DFT results

According to r2SCAN+rVV10, one N2 molecule on free-standing monolayer h-BN with a triangular nine-atom hole (six B and three N) whose 9 rim atoms each carry one H (at the transition state for passing through) (remark: a lower path may be missing) has a pore expansion (mean in-plane displacement of the nearest atoms away from the guest) of 0.07 Å, a largest sheet-atom displacement of 0.29 Å, a host-sheet strain energy E_strain of 0.05 eV and a net magnetic moment of 0.00 μB.
At the r2SCAN+rVV10 level, B-substituted wurtzite GaN (8.33% cation-site substitution) ((0001) film at +3% biaxial strain, one quasi-random Ga44B4N48 cell, single domain) (remark: not checked against measurements) shows an e33 of 1.09 C m⁻², an e31 of -0.09 C m⁻², an e15 of -0.03 C m⁻² and an e31,f of -0.37 C m⁻².
At the r2SCAN with semicore states level, an O atom (bonded to 3 Ga at 1.82 to 1.91 Å) (the higher in coupling of 2 such) in a-Ga2O3 (defect-free, quenched sample 2) (remark: such values missed their lab check; a learned potential made the glass) shows a nuclear quadrupole coupling constant C_Q of ¹⁷O of 5.15 MHz.
At the r2SCAN+rVV10 level, (benzene)(1,3-cyclohexadiene)ruthenium adsorbed on a full inhibitor layer of (dimethylamino)trimethylsilane (bound by SiMe3(NMe2) + H* → SiC3H9* + C2H7N; 0.7 per nm²) on methylated amorphous SiO2 with 2.8 Si-CH3/nm² and 1.4 OH/nm² (model of SiOCH) (1.45 nm² cell) (remark: not checked against measurements; one patch of a glass that a learned potential made; the slab may have a lower form) shows an adsorption energy of the intact molecule, negative when bound of -0.63 eV.
At the PBE0-D3(BJ) on r2SCAN+rVV10 geometries level, the reaction Si-O + H2 → Si-H + H-O of one molecule with one Si-O bond in p-OSG (SiCOH) with 2 CH3 per 3 Si (cell composition Si27C18O45H54) (at one 1.62 Å bond picked as typical, with the attacked Si bonded to 3 O and 1 C, and the leaving O to 2 Si at an angle of 139° to the bond) (remark: barely checked against measurements; the glass is a bond-switching model; probably about 0.2 eV too low, to judge by coupled cluster on molecules) shows a reaction barrier measured from the free molecule and the empty glass of 2.71 eV and a reaction barrier measured from the molecule's most stable state beside the bond of 2.82 eV.
According to r2SCAN+rVV10 on rescaled rev-vdW-DF2 geometries, Ti(0001) with one Ti atom 4.5 Å below the surface replaced by F (F relaxes off the site) (remark: the same calculation in rev-vdW-DF2 missed its lab check on pure metals; magnetic, but relaxed without spin) has a formation energy of substitutional F on the Ti site relative to HF(g) − 1/2 H2(g) and Ti(s) of 0.28 eV.
According to HSE06 hybrid DFT, BaMgSi (P4/nmm, no. 129) (r2SCAN structure) (remark: its Fermi surface is small, so slight doping could change this greatly) has an average Fermi velocity of 4.85 ×10⁵ m/s.
According to r2SCAN meta-GGA, a Si dangling bond (Si_3≡Si•) with added Cl near the HfO2/Si(001) interface (0.6 Å into the Si from interface 1, the upper (001) face of Si against HfO2) (remark: one site in one model; the site was built around H, so may be tight; a lower structure may be missing; not checked against measurements) has an energy released on binding a free Cl atom, with the defect in charge state 0 both before and after of 3.18 eV, a binding energy referenced to a single Cl atom in vacuum (p-type limit with EF at the Si VBM, positive for exothermic binding) of 3.18 eV, a binding energy Eb with respect to a free Cl atom (EF at Si mid-gap, Eb > 0 if bound) of 3.18 eV and a binding energy Eb with respect to a free Cl atom (EF at the Si CBM, Eb > 0 if bound) of 3.04 eV.